crystal  symmetry  method  remark  enthalpy of formation [eV atom⁻¹]
CdIn2SiO6  R3  SCAN  doubtful: it includes the strain energy of another functional's geometry  -2.00
HgSnAs2  I-42d, no. 122  LDA  -  -0.01
LaPtIn3  I4mm, no. 107  optB88-vdW  -  -0.57
Sr2CaInO  P4/mmm, no. 123  HSE06  -  -1.36